DFT results

Crystal	Space group	Case	Method	Remark	Result
Bi2Sb4SeTe8	#156	neutral copper interstitial, 45-atom supercell, elemental reference states	PET-OMAD-S (machine-learned potential)	doubtful: it includes the strain energy of another functional's geometry	formation energy 0.55 eV
Sn4S3Se3Te2	#6	substitutional phosphorus impurity at the sulfur site (site 3 of 3), 1-in-6 replacement	SevenNet-l3i5 (machine-learned potential)	doubtful: it includes the strain energy of another functional's geometry	substitution energy 1.03 eV
Nb3WCN3	#156	-	vdW-DF	doubtful: it includes the strain energy of another functional's geometry	formation energy -1.00 eV per atom
V3Mo2Ru	#65	(010) face, thickness t = 12.8 Å	r2SCAN+D3(BJ)-ATM	-	surface energy 3.20 J/m²
Mg2CdHgSe4	#82	-	PBEsol	-	elastic Debye temperature 188.1 K
Pd2S3	Pmmn	-	HSE06+D3	-	volume 21.2 Å³ per atom
Ce5Fe2B6	#166	neutral cerium monovacancy (17-fold site), cell size N_atoms = 52	HSE06	doubtful: this method may have relaxed the cell to another structure than the given one	density of states within about 0.4 eV of the Fermi level 0.539 states/eV per atom
Ga3AlNAs3	#25	substitutional cadmium impurity at the gallium site (site 3 of 3), 1-in-12 replacement	r2SCAN+D3(BJ)	-	substitution energy 0.79 eV